[PBEsol + dilute-defect thermodynamics with r2SCAN vibrations] Cu3Al (Pmmn), Al on Cu's site, site of multiplicity 4 and symmetry m.., with the a axis shorter than b (remark: not checked against measurements): log10 of the equilibrium defect concentration per lattice site at 400 °C in the stoichiometric crystal = -3.3, base-10 logarithm of the equilibrium number of defects per lattice site at 400 °C in off-stoichiometric material with 0.2 at.% excess aluminum = -2.8, base-10 logarithm of the equilibrium number of defects per lattice site at 400 °C in off-stoichiometric material with 0.2 at.% excess copper = -3.9
[rev-vdW-DF2] CHCHO* dissociation to C2H2* + O* at the (321) surface of molybdenum: d_TS(C-O), breaking bond = 1.70 angstrom, magnitude of the TS imaginary frequency with the slab atoms held fixed = 428 cm-1, Bader charge on the adsorbate in the transition state (net) = -1.69 e, zero-point energy contribution to the forward activation barrier = -0.07 eV
[HSE06 on r2SCAN geometries] amorphous mixed oxide of indium, gallium and zinc in the atomic proportions 3:1:2, Zn atom (bonded to 4 O at 1.94 to 2.04 Å), quenched structure 4, no defects (remark: such values missed their lab check; a learned potential made the glass): nuclear quadrupole coupling constant C_Q of ⁶⁷Zn = 15.1 MHz
[r2SCAN-D4/SMD//B3LYP-D4] aqueous reaction H2O + H10N6OSi4 (SMILES O[Si]12N[SiH]3N[SiH](N[SiH](N3)N1)N2) → H12N6O2Si4 (SMILES N[SiH]1N[SiH]2N[SiH](N1)N[Si](O)(O)N2), 1 M in pure H2O, no dissociation, no explicit solvent waters (remark: checked against only a few measurements): Gibbs free energy of reaction at 25 °C = -95.3 kJ mol⁻¹
[RPBE//r2SCAN+rVV10] clean Ge(001)-2×1, strained by −3.0% in its plane, neutral P atom on Ge's site, 1.20 nm² cell (remark: r2SCAN+rVV10 missed its lab check): E_seg, 9th → 1st (outermost) layer (negative if favorable) = -1.23 eV, ΔE_seg (L9 → L2), <0 favourable = -0.47 eV, segregation energy from layer 9 to layer 3 (between dimer rows), negative if favorable = -0.10 eV, ΔE(9→3) under a dimer row, negative when favorable = -0.53 eV, segregation energy from the ninth to the fourth atomic layer (between the dimer rows), negative if favourable = -0.12 eV, segregation energy to the 4th atomic layer from the 9th, under a dimer row (negative = energetically favored) = -0.42 eV
[r2SCAN with HSE06 band edges] monoclinic HfO2 (P21/c), Na on Hf's site, in the growth that favours it most, with chemical potentials relative to the elements of -2.29 eV for Na and -9.21 eV for Hf (remark: not checked against measurements): charge-state -1 formation energy (E_F at the VB maximum) = 6.20 eV, charge-state -3 formation energy (E_F at the VB maximum) = 9.08 eV, E_form (E_F at midgap) = 0.55 eV
[PBE0-D3(BJ)/SMD//B3LYP-D4] aqueous cleavage of the Si-O bond of Si(OSi(OH)3)(OH)2-OSi(OH)3 (a cluster model of SiO2) by acid hydrolysis with H3O⁺, microsolvated by 3 extra waters, 1 mol/L etchant, associative route (remark: this method missed its lab check; probably too high, as the hydronium must stay beside the bond): ΔG of the reactant complex vs. separated reactants (25 °C) = 12.5 kJ mol⁻¹, G_rel of the 1st TS (forming Si–O bond, 25 °C, zero at separated reactants) = 76.3 kJ mol⁻¹, ΔG(separated reactants → intermediate adduct) at 25 °C = 70.6 kJ mol⁻¹, G_rel of the second TS (Si–O bond rupture with 2 H transfers, 25 °C, isolated reactants = 0) = 80.7 kJ mol⁻¹, ΔG_PC relative to isolated reactants (T = 25 °C) = 40.5 kJ mol⁻¹
[PBEsol ΔSCF on r2SCAN+rVV10 geometries] 0.25 ML O(hcp)/Ru(0001)-(2×2), Mo atom (in C6H6Mo; bonded to 6 C, and to O and 3 Ru of the surface) of reacted Mo(C6H6)2 (split into C6H6Mo (on O and Ru) and C6H6 (with no bond to the surface)), adsorption density 0.99 nm⁻² (remark: its lab check passed, but had no case like this; its calibration, in a metal, may not carry over; other products may be lower; less sure for a transition metal in a compound): Mo 3d5/2 binding energy (referenced to the Fermi level, calibrated to one measured line) = 228.02 eV